Calculated properties

crystal  symmetry  case  functional  remark  result  lab value
Ru2Pt  P63/mmc, no. 194  -  HSE  -  D(E) averaged from about 0.2 eV below to about 0.2 eV above EF 0.902 states/eV per atom  -
Zr2Cd  P63/mmc, no. 194  on the lattice of Zr2In  GGA-PBEsol  doubtful  lowest zone-center optical phonon frequency (negative if imaginary) 31.89 cm^-1  -
MgTe (magnesium telluride)  P42/mnm, no. 136  -  HSE  -  calculated bandgap 3.3 eV  MgTe (zincblende, F-43m): band gap 3.4 eV (direct, low temperature)
TiPtNiZn  I-4m2, no. 119  -2.25% uniaxial strain along [100]  MGGAC  -  mean carrier speed at the Fermi energy 1.694 10⁵ m/s  -
spinel MgV2O4  -  +0.8% uniaxial strain along [001]  PBEsol+SOC  not the ground state  magnetic moment per atom 0.6 μB per atom  -
Pd3CoAg2  P4/mmm, no. 123  -  r²SCAN  -  D(E) averaged from about 0.4 eV below to about 0.4 eV above EF 0.603 states/eV per atom; spin polarization near the Fermi level -50.65 %; ω_max(Γ) of the simulation cell 237.3 cm^-1; largest local spin magnetic moment μ_spin 2.299 μ_B  -
ScPtCuZn  F-43m, no. 216  -  GGA-PBEsol  without LO-TO splitting  top zone-centre optical mode 256 cm^-1  -
Ca2AuCu3  Cm  -  HSE  doubtful: it includes the strain energy of another functional's geometry  formation energy from the elements -0.3 eV/atom  -
RbCrS2  R3m  -  revTPSS  -  me* 0.56 m_e  -
BaLa3Pd  Pm-3m, no. 221  -  GGA-PBEsol  -  average volume per atom 39 Å³ per atom  -
Co2Al2Si  P-3m1, no. 164  -2% uniaxial strain along [0001]  MACE-MPA-0 (machine-learned potential)  -  E_strain 4.848 meV/atom; uniaxial stress (+ tensile, − compressive) -6.060 GPa  -
MnOsAl  P4/nmm, no. 129  +2% uniaxial strain along [100], other dimensions held  PET-OMat-S (machine-learned potential)  without LO-TO splitting  top zone-centre optical mode 345 cm^-1  -